Formula; System; Method; Remark; Result
m-HfO2; F-N pair (F(O)–N(O)), ground-state configuration in each charge state; r²SCAN; "the pair may not be bound; its two charges lie on unlike sites or axes; not checked against measurements"; "(3+/0) charge transition level above the VBM 0.70 eV; d(ET − EV)/dp, +3/0 level -3 meV/GPa; pressure coefficient of EC − ε(+3/0) 8 meV/GPa"
4H-SiC; O at the C position (O(C)), ground-state configuration in each charge state; DD-r2SCAN; "its two charges lie on unlike sites or axes; not checked against measurements"; "(+/0) charge transition level above the VBM 2.51 eV; d(ET − EV)/dp, +1/0 level 8 meV/GPa; pressure coefficient of EC − ε(+1/0) -5 meV/GPa"